otherwise H-covered Si(001)-2×1, gain peak (mostly the antisymmetric Ge-H stretch of GeH3 bonded to Ge) in the infrared difference spectrum (after less before, reacting groups only, field normal to the surface, 20 cm-1 line width) of the step GeH4(g) → GeH3* + H* (at the two atoms of one dimer (bare Ge and bare Ge)), 2.4 nm² cell by r2SCAN+rVV10 (remark: not checked against measurements; the product may have lower forms) => integrated absorption intensity A gained per cell, as for one IR line of equal height 24 km/mol
a-SiO2 (4.1 OH/nm²), gain peak (mostly the O-H stretch of hydrogen-bonded OH bonded to Si; the lower in wavenumber of 2 such) in the infrared difference spectrum (after less before, reacting groups only, field normal to the surface, 20 cm-1 line width) of the step O-H* + SiMe3(OEt) → O-SiMe2(OEt)* + CH4, 1.5 nm² cell by r2SCAN+rVV10 (remark: not checked against measurements; one small patch, and a learned potential made the glass; the product may have lower forms) => integrated absorption intensity A gained per cell, as for one IR line of equal height 78 km/mol